Computed values

rearranged fluorinated β-Ga2O3(010) surface (terminal and bridging F) at an adsorbed HF coverage of 4.4 nm⁻², 1.37 nm² supercell | r²SCAN+rVV10 (remark: a rebuilt layer, which a real surface needn't reach; from a provisional projection) | mean ICOHP of the intact back bonds to Ga before the modification (lifted surface O bonded to 2 H of the added atoms) -5.70 eV | mean ICOHP of the intact back bonds to Ga after the modification (lifted surface O bonded to 2 H of the added atoms) -4.87 eV